According to r²SCAN+rVV10, the reaction [C2H3O2]* + Mo(cht)(CO)3 → [C2H3O2]Mo(cht)(CO)2* + CO (Mo(cht)(CO)3 = tricarbonyl(cycloheptatriene)molybdenum) at a full inhibitor layer of acetic acid (bound by AcOH + NH2* → C2H3O2* + NH3; 4.3 per nm²), less one molecule per cell, on amorphous Si3N4 with 4.3 NH2 and 4.3 NH per nm² (1.16 nm² cell) (remark: not checked against measurements; an unconfirmed saddle; its edge-sharing tetrahedra may be unusually reactive; one patch of a glass that a learned potential made; the slab has a lower form) has a ΔE<sub>TS</sub> (vs. separated reactants) of 0.72 eV and an energy barrier with respect to the adsorbed state of 1.58 eV.